First-principles data

- 3R-CuAlO₂, conduction electrons: HSE06+SOC Seebeck coefficient at 900 K and a carrier concentration of 1e+18 cm⁻³ -652 μV/K, Seebeck coefficient at 900 K and a carrier concentration of 1e+19 cm⁻³ -456 μV/K, Seebeck coefficient at 900 K and a carrier concentration of 1e+20 cm⁻³ -271 μV/K, Seebeck coefficient at 900 K and a carrier concentration of 1e+21 cm⁻³ -151 μV/K
- trigonal YSc₂N₃ in P-3m1, no. 164, mobile holes (h⁺): r2SCAN+SOC (remark: The undoped crystal's own electrons and holes change the coefficient by 10 μV/K or more up to 10¹⁹ per cm³ at 600 K and up to 10²⁰ at 900 K, and the second set's often at heavier doping and lower temperature too. Those values, of which some even have their sign reversed, hang on the gap, and on giving electrons and holes the same relaxation time. r2SCAN usually makes a gap too narrow. HSE06 gives these bands a gap of 0.91 eV) Seebeck coefficient at 600 K and a carrier concentration of 1e+18 cm⁻³ -19 μV/K, Seebeck coefficient at 600 K and a carrier concentration of 1e+19 cm⁻³ 348 μV/K, Seebeck coefficient at 600 K and a carrier concentration of 1e+20 cm⁻³ 210 μV/K, Seebeck coefficient at 600 K and a carrier concentration of 1e+21 cm⁻³ 74 μV/K
- cubic Ni₄TiGeO₈ in F-43m, no. 216: r2SCAN+U (remark: without LO-TO splitting) highest phonon wavenumber at q = 0 (without LO–TO splitting) 772 cm^-1
- YScGe2O7 in C2, electrons: HSE06+SOC Seebeck coefficient at 600 K and a carrier concentration of 1e+18 cm⁻³ -488 μV/K, Seebeck coefficient at 600 K and a carrier concentration of 1e+19 cm⁻³ -292 μV/K, Seebeck coefficient at 600 K and a carrier concentration of 1e+20 cm⁻³ -119 μV/K
- cubic LuRh₃C in Pm-3m, no. 221, mobile holes (h⁺): HSE06+SOC Seebeck coefficient at 300 K and a carrier concentration of 1e+18 cm⁻³ -11 μV/K, Seebeck coefficient at 300 K and a carrier concentration of 1e+19 cm⁻³ -11 μV/K, Seebeck coefficient at 300 K and a carrier concentration of 1e+20 cm⁻³ -7 μV/K, Seebeck coefficient at 300 K and a carrier concentration of 1e+21 cm⁻³ 39 μV/K
- tetragonal Li₆MoN₄ in P4₂/nmc, no. 137: r²SCAN max. polar LO freq. 882 cm^-1
- orthorhombic perovskite KCaF₃: r²SCAN E_above_hull 1 meV/atom, cohesive energy of the solid 4.83 eV atom⁻¹, density 2.73 g/cm3; vs experiment: KCaF3 (Pnma): density 2.67 g/cm³ (single crystal, laser host, lightly Yb-doped)
- LiI in P63mc: r2SCAN+rVV10 E_above_hull 0.0 meV/atom, cohesive energy of the solid 2.90 eV atom⁻¹, density 3.46 g/cm3, formation energy with SOC -1.349 eV atom⁻¹; vs experiment: LiI (Fm-3m): cohesive energy 529 kJ/mol (heats of formation), density 4.061 g/cm³ (single crystal, 298 K); LiI (cubic, Fm-3m): formation enthalpy -270.3 kJ/mol (298 K)